We ran rev-vdW-DF2 on adsorbed SiH on Si-terminated Mo3Si(110) carrying 5.9 pre-adsorbed O per nm² (slab cell with a surface area of 1.35 nm²) and found that its d_min(Si_ads-Si_surf) is 2.43 Å, its smallest bond length between Si of the adsorbate and Mo of the surface is 2.52 Å and its intramolecular Si–H bond length of the adsorbed species is 1.49 Å. We ran rev-vdW-DF2 on SiI3 adsorbate on Mo5Si3(110), Si-terminated (remark: some starts fell apart, so it may be short-lived) and found that its d_min(Si_ads-Si_surf) is 2.51 Å.